Calculated properties

bare In0.5Ga0.5As(110), recoil ejection of As from the surface, kick 25° from the outward normal at a random open azimuth to the As atom, which has 2 As-In and 1 As-Ga bonds to the surface and is outermost, 1.46 nm² cell at 0 K, one trajectory after a recoil of 7.719 eV by r2SCAN molecular dynamics -> peak restoring force on As 3.23 eV/Å, arsenic height increase Δh at peak force 1.09 Å, angle between the flight direction and the surface normal as the As comes clear 57 °, in-plane kinetic energy of As on leaving the surface 0.64 eV, E_kin of the slab at the instant the ejected As clears the surface 0.51 eV, max atomic displacement (slab atoms, at the time of As escape) 1.86 Å